Simulation summary

Formula  Symmetry  System  Method  Remark  Conduction-band effective mass [m_e]
Al₂InAg₃Se₆  I-4  at 4 GPa  r²SCAN  -  0.15
KAsHf₂O₆  Amm2  at 9 GPa  GGA-PBEsol  -  1.07
BaCrO4  I41/a  at 2.5 GPa  mTASK  -  3.65
pyrite-type PtN₂  -  -1.5% biaxial strain in the (111) plane  HSE  -  0.52
SnCdCs₂TeSe₃  Cm  on the lattice of Cs2ZnSnTeSe3  HSE  doubtful  0.53
SnSc₂Te  I-42d  -  r²SCAN  doubtful  2.45
La₂GeBr₂  P-3m1  -  LDA+SOC  doubtful: the gap is so narrow that the bands may be inverted  0.26
CsB₃S₅  P1  -  optB88-vdW  -  1.18